When an ordered alloy with tungsten at a site fraction x = 1/8 on the titanium sublattice of TiN (space group Fm-3m) (neutral Ti7WN8 cell of symmetry Fm-3m, in tension along [100], other stresses relaxed) is calculated with DFT (r2SCAN), the separation of the titanium–nitrogen neighbours most extended by the load at 0% applied tensile strain is 2.097 angstrom, the separation of the titanium–nitrogen neighbours most extended by the load at 1% applied tensile strain is 2.122 angstrom, the separation of the titanium–nitrogen neighbours most extended by the load at 2.5% applied tensile strain is 2.159 angstrom, the separation of the titanium–nitrogen neighbours most extended by the load at 5% applied tensile strain is 2.220 angstrom, the separation of the titanium–nitrogen neighbours most extended by the load at 7.5% applied tensile strain is 2.283 angstrom and the separation of the titanium–nitrogen neighbours most extended by the load at 10% applied tensile strain is 2.350 angstrom.